First-principles data

a-SiO2 (4.1 OH/nm²), reaction Mo(cht)(CO)3 → Mo(cht)(CO)2* + CO (Mo(cht)(CO)3 = tricarbonyl(cycloheptatriene)molybdenum), lateral cell area: 1.45 nm²
functional: r2SCAN+rVV10
remark: this method missed its lab check on barriers; one patch of a glass that a learned potential made; the slab has a lower form
activation barrier (from the adsorbed state): 1.83 eV
transition-state energy (relative to the separated reactants): 0.68 eV